Computed values

orthorhombic HfAgPtPd in No. 47 was studied in PBEsol, where its V/N equals 16.4 Å³/atom.